{"formula": "insertion GeCl4(g) + SiH2(g) → GeCl3SiH2Cl(g)", "xc": "ωB97X-D3(BJ)", "Hirshfeld partial charge on Ge in the reaction product [e]": 0.32, "Hirshfeld partial charge on Si in the reaction product [e]": 0.28}